When ZnPd₃B (Cc) is calculated with DFT (r2SCAN), the elastic modulus c44 is 34.2 GPa, the elastic modulus c55 is 36.3 GPa, the elastic modulus c66 is 65.1 GPa, the elastic modulus c15 is 44.7 GPa, the elastic modulus c25 is 10.4 GPa and the elastic modulus c35 is -3.8 GPa.
When GaCaBaF₇ (P2/c) is calculated with DFT (r2SCAN), the hole effective mass along a is 21 m_0 and the hole effective mass along [010] is 31 m_0.